Crystal; Symmetry; System; Method; Result
Sn2Ge2S4TeSe3; -; 2D sheet; GGA-PBE; calculated energy band gap 0.0 eV
K4SnTe4; P-43m; -; PBEsol+D3; "calculated largest spacing between adjacent energy levels near the Fermi level 0.807 eV; calculated highest occupied to lowest unoccupied eigenvalue gap 0.807 eV"
(0001)-oriented Si3As3N surface; P6_3/m; film 3.8 angstroms in thickness; GGA-PBEsol; calculated energy band gap 2.1 eV
MnFeCo; I4mm; -; MACE-MPA-0 (machine-learned potential); heat of formation 0.0 eV/atom